First-principles data

| Compound | Space group | System | Method | Remark | Result |
|---|---|---|---|---|---|
| MgYAl | - | (10-10)-oriented film, about 9 Å thick, with Sc for the outermost Y | r2SCAN meta-GGA | - | work function 3.9 eV |
| C6NH6Br3 | P21/m | I substituting for Br (site 1 of 3), 1 in 6 | DFT-LDA | doubtful: it includes the strain energy of another functional's geometry | substitution energy 0.3 eV |
| BaZrN2 | - | (100)-oriented film, about 10 Å thick, with Pb for the outermost Ba | vdW-DF3-opt2 | - | ionization potential 4.2 eV |
| Pt2Ni2GeSi | P4mm | neutral point defect V(Si), 24-atom cell | r2SCAN meta-GGA | - | mean outward shift of the defect site's first shell of neighbours -0.021 Å; largest shift of a host atom 0.089 Å |
| BaSrCuGe | R3m | (11-20)-oriented surface, 4.3 Å film | optB88-vdW | - | density of states within about 0.2 eV of the Fermi level 0.703 states/eV per atom |
| AlB2-type niobium diboride | P6/mmm | point defect Pt(Nb), 1 in 8 | OFR2 | - | density of states within about 0.4 eV of the Fermi level 0.308 states/eV per atom |
| Pt4S3Se3Te2 | P1 | - | r²SCAN+D3(BJ) | - | density of states within about 0.4 eV of the Fermi level 0.258 states/eV per atom |
| AgPtCu10 | I4/mmm | - | HSE06 hybrid DFT | - | formation energy 0.0 eV/atom |
| PtSbAs | P21/c | (010) surface, 9.4 Å film | BEEF-vdW | - | density of states within about 0.2 eV of the Fermi level 0.472 states/eV per atom |
| In2Al6AsSb7 | P3m1 | point defect Sn(Sb) (site 6 of 7), 1 in 28 | optPBE-vdW | doubtful: the moment doesn't fit the electron count, so bands are partly filled on this k-mesh | calculated gap between filled and empty levels 0.000 eV |
| Sr8Te5Se | C2/m | - | PET-OMAD-S (machine-learned potential) | - | bulk modulus 27 GPa |
| Co3NiGe8 | C2 | neutral point defect Co(Ge) (site 1 of 4), 36-atom cell | HSE12s | - | density of states within about 0.4 eV of the Fermi level 0.251 states/eV per atom; spin polarisation near the Fermi level 8.53 %; net spin moment of the cell 11.83 μB; largest spin moment on one atom 2.164 μB |